Simulation summary

formula  symmetry  case  method  remark  result
fluorinated β-Ga2O3(010), with 2.9 terminal F and 8.7 bridging F per nm²  -  etch step *GaF2 + *O + HF(g) + H2O(g) → *GaF2-F + *O-H + H2O(g) (HF splitting its H-F bond over GaF2 and O, with H2O as the proton's relay), at a site with one Ga that starts bonded to F at 1.75, F at 1.99, O at 1.87, O at 1.87 and O at 2.05 Å, 1.37 nm² cell  transition-state theory on r2SCAN+rVV10  not checked against measurements; a barrierless path may exist; a higher saddle may lie on the way; the products lie above the transition state; the surface is metastable, as it has a lower form  log10 k (k in s⁻¹, reaction from the adsorbed state, 25 °C) -9.9; log10 k (k in s⁻¹, reaction from the adsorbed state, 250 °C) -0.1; log10 k (k in s⁻¹, reaction from the adsorbed state, 600 °C) 5.2
hexagonal La2O3  P-3m1  Si on La's site next to a vacancy of La, charge -1, spin 1/2, about C1 symmetry, nucleus: La with 7 O at 2.26 to 2.93 Å, 2.51 Å from the atom with the most spin  PBEsol on HSE06 geometries  this charge is never the stable one  N↑ − N↓ in the atom's Voronoi cell -0.004 electrons
cation-codoped polar orthorhombic Hf0.5Zr0.5O2 containing Ca (3.12% of cation sites) and Ta (6.25% of cation sites)  -  stress-free, one quasi-random Zr15Hf14Ta2CaO64 cell, uniform polarization reversal with the polar and spacer layers swapping roles  r2SCAN+rVV10  not checked against measurements; another path to the same state is lower  ΔEsw (switching barrier) 93.5 meV per formula unit
N2H4* → NH2NH* + H* on Ir(211) with 1.6 hfac ligands per nm² preadsorbed  -  1.82 nm² cell, hfac: hexafluoroacetylacetonate  optB88-vdW//rev-vdW-DF2  not checked against measurements  ΔE_rxn (species adsorbed separately) 0.04 eV
F-terminated α-Al2O3(0001) (15.3 F/nm²)  -  ligand transfer F* + SnCl4 → Cl* + SnFCl3, which hands Cl to a top Al atom (originally bonded to 3 O and 3 F), 1.37 nm² cell  transition-state theory on rev-vdW-DF2//r2SCAN+rVV10  r2SCAN+rVV10 missed its lab check on barriers; a lower path may exist; a surface atom is also pulled from its site; the products lie above the transition state  log10 of the rate per vacant site in s⁻¹ for barrier crossing from the gas phase, 1 Torr and 150 °C -24.8; log10 of the rate per vacant site in s⁻¹ for barrier crossing from the gas phase, 1 Torr and 250 °C -19.7; log10 of the rate per vacant site in s⁻¹ for barrier crossing from the gas phase, 1 Torr and 350 °C -16.2; log10 of the surface reaction rate constant in s⁻¹ at 150 °C, from the adsorbed state -16.4; log10 of the surface reaction rate constant in s⁻¹ at 250 °C, from the adsorbed state -10.8; log10 of the surface reaction rate constant in s⁻¹ at 350 °C, from the adsorbed state -7.0
gas-phase protolysis Mo((CH3)3CN)2(N(CH3)2)2 + N2H4 → Mo((CH3)3CN)2(N(CH3)2)(NH2NH) + HN(CH3)2  -  -  PW6B95-D3(BJ)//ωB97X-D3(BJ)  the same calculation in ωB97M-V missed its lab check on transition metals' reaction enthalpies  ΔH_rxn at 298 K 3.1 kJ mol⁻¹
an O vacancy near the interface of amorphous HfO2 on monolayer MoS2  -  5.0 Å into the amorphous HfO2 from interface 2, at a site bonded to 3 Hf  HSE06+D3(BJ)  one site in one model; one charge is only metastable; the defect moves or rebonds away from this site; not converged with the cell's size; a lower structure may be missing; this method missed its lab check  (+2/0) charge transition level above the VBM of amorphous HfO2 5.09 eV; conduction band minimum of amorphous HfO2 minus the (+2/0) charge transition level 0.46 eV
c-elemental silicon  -  nearest-neighbor Te(Si)–F(i) pair, charge 0, spin 1/2, about C3v symmetry  r2SCAN on HSE06 geometries  the cell is far too small for this state; sensitive to the k-mesh  total fluorine spin population 0.00 electrons; total silicon spin population 0.97 electrons; total tellurium spin population 0.03 electrons
cubic diamond (carbon)  -  nearest-neighbor B(C)–Sn(C) pair, in its lowest form at each charge  DD-r2SCAN  -  defect relaxation volume for q = 0 17.5 Å^3; slope of the defect formation energy versus biaxial strain in the (001) plane (tensile positive) for charge state 0 -914 meV/%; minimum ∂E_form/∂ε over orientations, uniaxial tension along [110] with lateral relaxation, charge state 0 -498 meV/%; highest slope of formation energy vs. tensile strain among defect orientations, uniaxial stress along [110], charge 0 -407 meV/%
CuCl(110)  -  ligand transfer Cl* + Si(CH3)3(NMe2) → NMe2* + SiCl(CH3)3, which hands NMe2 to a top Cu atom (originally bonded to 3 Cl), 1.60 nm² cell  RPBE//r2SCAN+rVV10  not checked against measurements; other bonds change too; the product has a lower form; the whole slab distorted, so it may not be the real surface  reaction energy at infinite separation of both reactants and products 0.77 eV; desorption energy (E_des) of the gas-phase product -0.44 eV
polar orthorhombic (Pca21) HfO2 with Sr on 6.25% of the cation sites and compensating vacancies on 3.12% of the O sites  -  clamped to the polar phase's (001) plane at -2% biaxial strain, in its own lowest orientation, one quasi-random Hf30Sr2O62 cell  r2SCAN+rVV10  -  cell volume normalised by the number of cation sites 33.48 Å^3; half the trace of the in-plane stress tensor (tensile positive) -1.3 GPa
OsAl  Pm-3m  Co migration by the vacancy mechanism, on Al's site, paired with a vacancy of Al  optB86b-vdW on r2SCAN geometries  not checked against measurements; an upper bound; activation energies built on it missed their lab check  Em (3D) 3.80 eV; E_saddle,max (solute hops) − E_min (solute–vacancy pair) 1.88 eV
aqueous conversion of [Sb(C4H4O6)(OH)4]⁻ (octahedral, singlet, ligand bound by 1 alcohol O and 1 carboxyl O, protonated at alcohol O and carboxyl O) to [Sb(C4H3O6)(OH)3]⁻ (octahedral, singlet, ligand bound by 1 alcohol O and 2 carboxyl O, protonated at alcohol O)  -  balanced by liquid water; ligand, in any protonation state: L-tartrate  PBE0-D3(BJ)/SMD//B3LYP-D4 with no outer waters  not checked against measurements  ΔG° at 25 °C -2.4 kJ mol⁻¹
hydroxylated m-ZrO2(-111) at a bridging OH coverage of 4.5 nm⁻²  -  Ti atom (bonded to 4 N, and to O of the surface) of intact adsorbed Ti(NMe2)4, coverage 0.75 per nm²  HSE06 ΔSCF on r2SCAN+rVV10 geometries  its lab check passed, but had no case like this; its calibration, in a metal, may not carry over; a bond of the surface opens; less sure for a transition metal in a compound  BE(Ti 2p3/2) relative to E_vac of the surface prior to adsorption (single-line experimental calibration) 460.91 eV
zinc blende indium monoantimonide  No. 216  point defect Ir(In), with the pure elements as reservoirs  r2SCAN+rVV10 with HSE06 band edges  an unsure finite-size correction; not checked against measurements  defect formation enthalpy with the Fermi energy at midgap 1.99 eV; q minimizing the formation energy E_f(q) at EF = Eg/2 above the VBM 1 e
TiO2 (anatase, 16 f.u.) with V on 1 of the Ti sites and N on 1 of the O sites  -  lowest arrangement found, stress-free, space group Pm, the ideal anatase cell's axes a ≤ b, single domain at 0 K and fixed strain  r2SCAN+rVV10 with PBEsol's Born charges and ε∞  this method missed its lab check  average static dielectric constant 46.4; static dielectric constant along a 55.5; total (electronic + ionic) dielectric constant along b 55.3; static dielectric tensor component εcc 28.3